Computed values

According to N12, CuAu-type NbIr (-0.8% (110) biaxial strain) has a density of states within about 0.2 eV of the Fermi level of 0.804 states/eV per atom, a mean Fermi velocity of 6.120 10⁵ m/s, an energy relative to the unstrained cell of 2.273 meV/atom and a mean in-plane stress, positive in tension of -2.462 GPa. At the DFT (PBEsol) level, InAlAsBi (P4̄m2) shows a formation energy of -0.06 eV/atom. According to hybrid DFT (HSE06), AuCrS2 (R-3m) (+1% biaxial strain in the (10-10) plane) has a highest zone-centre vibration of the computed cell of 431.4 cm⁻¹, a largest spin moment on one atom of 2.975 μB, an energy relative to the unstrained cell of 2.736 meV/atom and a mean in-plane stress, positive in tension of 2.227 GPa. At the MACE-MPA-0 (machine-learned potential) level, Pt₅Cd (C2/m) shows a volume of 16.1 Å³/atom. According to PBEsol+U, MgZn₂SeTe₂ (P3m1) has a hole mass (harmonic mean over directions) of 0.282 m_e. At the TM level, MgLuCu₂ (Fm3̄m) shows a volume of 16.7 Å³/atom. According to r2SCAN+rVV10, Sn2PtS2Se4 (P3m1) has an elastic constant C13 of 17.48 GPa, an elastic constant C33 of 27.59 GPa, an elastic constant C44 of 11.11 GPa and a Poisson's ratio (Hill average) of 0.246. At the PET-OMAD-S (machine-learned potential) level, Sc₂PS (P4/mmm) shows a bulk modulus of 104 GPa.